mercury cadmium ruthenium telluride Hg8Cd3RuTe12 in P1 by r2SCAN+rVV10 → density 7.28 g/cm³, energy above competing phases 105 meV/atom, cohesive energy 2.11 eV/atom, states at Fermi level 0.06 per eV per atom
zirconium manganese silicide Zr3Mn4Si4 in Immm, no spin by r2SCAN → density 6.31 g/cm³, cohesive energy 4.90 eV/atom, states at Fermi level 0.711 per eV per atom
Nb-Mn compound NbMn2 in P63/mmc, no spin by r2SCAN → density 8.69 g/cm³, cohesive energy 4.14 eV/atom, states at Fermi level 1.525 per eV per atom
Bi2Sb2Te3 in R-3m by r2SCAN+rVV10 → density 7.37 g/cm³, energy above competing phases 14 meV/atom, cohesive energy 2.78 eV/atom, states at Fermi level 0.02 per eV per atom
PbCuO2Cl in Cmcm by r2SCAN+rVV10 → density 6.47 g/cm³, energy above competing phases 34 meV/atom, cohesive energy 3.91 eV/atom
barium molybdenum oxide Ba3Mo2O9 in R-3c by r2SCAN → density 6.02 g/cm³, energy above competing phases 8 meV/atom, cohesive energy 5.86 eV/atom
zirconium tin antimonide Zr3Sn4Sb2 in C2 by r2SCAN → density 8.04 g/cm³, energy above competing phases 20 meV/atom, cohesive energy 4.40 eV/atom, states at Fermi level 0.33 per eV per atom
barium manganese oxide BaMn3O6 in C2/m by r2SCAN → density 5.76 g/cm³, energy above competing phases 49 meV/atom, cohesive energy 5.18 eV/atom, states at Fermi level 0.15 per eV per atom
hexagonal GeSb4Te7 in P-3m1, no spin by r2SCAN+D4 → density 6.30 g/cm³ [experimental value: GeSb4Te7 (trigonal, P-3m1): density 6.503 g/cm³ (calculated from lattice parameters)]
Ba16FeSc7Mo8O48 in Fmmm by r2SCAN+U → density 6.20 g/cm³, energy above competing phases -2 meV/atom
lanthanum manganese silicide LaMnSi in P4/nmm by r2SCAN → density 5.54 g/cm³, energy above competing phases -43 meV/atom, cohesive energy 4.55 eV/atom
Cd3(AsO4)2 in P21/c by r2SCAN+rVV10 → density 5.71 g/cm³, energy above competing phases -14 meV/atom, cohesive energy 4.00 eV/atom
mercury cadmium zinc selenide Hg2Cd2ZnSe5 in C2 by r2SCAN → density 6.51 g/cm³, energy above competing phases 9 meV/atom, cohesive energy 2.29 eV/atom
bismuth tin sulfide Bi2SnS4 in R-3m by r2SCAN → density 5.94 g/cm³, energy above competing phases 45 meV/atom, cohesive energy 3.21 eV/atom
titanium tin oxide TiSn4O10 in P42/mnm by r2SCAN → density 6.43 g/cm³, energy above competing phases 20 meV/atom, cohesive energy 5.22 eV/atom
Y-Ni compound Y5Ni6 in Cmmm by r2SCAN → density 6.23 g/cm³, energy above competing phases 3 meV/atom, cohesive energy 4.77 eV/atom, states at Fermi level 0.70 per eV per atom
Ta-Sn compound Ta5Sn4 in I4/m by r2SCAN → density 12.30 g/cm³, cohesive energy 5.75 eV/atom, states at Fermi level 0.585 per eV per atom
Mn-Rh compound MnRh5 in Cmmm by r2SCAN → density 11.47 g/cm³, energy above competing phases 18 meV/atom, cohesive energy 5.22 eV/atom, states at Fermi level 1.02 per eV per atom
manganese germanide Mn5Ge in P-3m1 by r2SCAN → density 6.54 g/cm³, energy above competing phases 62 meV/atom, cohesive energy 3.39 eV/atom, states at Fermi level 0.60 per eV per atom
Al5As3S3 in Cm by r2SCAN+rVV10 → density 3.10 g/cm³, energy above competing phases 42 meV/atom, cohesive energy 4.24 eV/atom
V2B2O5 in P-1 by r2SCAN+U → density 3.72 g/cm³
SrLaMnTaO6 in P21 by r2SCAN → density 7.02 g/cm³, energy above competing phases -21 meV/atom, cohesive energy 6.58 eV/atom
Nb5Ge4 in Pnma by r2SCAN → density 8.32 g/cm³, energy above competing phases 49 meV/atom, cohesive energy 5.75 eV/atom, states at Fermi level 0.57 per eV per atom
BaZnO2 in Cmcm by r2SCAN+rVV10 → density 6.38 g/cm³, energy above competing phases -11 meV/atom, cohesive energy 4.72 eV/atom
Pr-Ni-Rh compound PrNiRh in Imma by r2SCAN → density 9.65 g/cm³, energy above competing phases 17 meV/atom, states at Fermi level 0.72 per eV per atom
α-SnF2 in C2/c by r2SCAN+rVV10 → density 5.20 g/cm³, energy above competing phases 6 meV/atom, cohesive energy 4.15 eV/atom [experimental value: density 4.875 g/cm³ (monoclinic, single crystal, 293 K, X-ray), cohesive energy 3.81 eV per atom (heats of formation)]
Cu2ZnSiTe2Se2 in C2 by r2SCAN+rVV10 → density 5.60 g/cm³, energy above competing phases 42 meV/atom, cohesive energy 3.47 eV/atom
barium vanadium oxide Ba6VO8 in Fm-3m by r2SCAN → density 5.54 g/cm³, energy above competing phases 167 meV/atom, cohesive energy 5.35 eV/atom
LaPd2Si2 in I4/mmm by r2SCAN → density 7.41 g/cm³, energy above competing phases -45 meV/atom, cohesive energy 5.25 eV/atom, states at Fermi level 0.46 per eV per atom
ordered In0.2Al0.8Sb in Imm2 by r2SCAN+rVV10 → density 4.57 g/cm³, energy above competing phases 3 meV/atom, cohesive energy 3.39 eV/atom
yttrium iron germanide YFe2Ge2 in I4/mmm by r2SCAN → density 6.87 g/cm³, energy above competing phases -27 meV/atom, cohesive energy 4.72 eV/atom, states at Fermi level 0.32 per eV per atom
Pt3Si in Pnma by r2SCAN → density 17.17 g/cm³, energy above competing phases 72 meV/atom, cohesive energy 5.94 eV/atom, states at Fermi level 0.23 per eV per atom [experimental value: density 17.19 g/cm³ (β, CFe3 type)]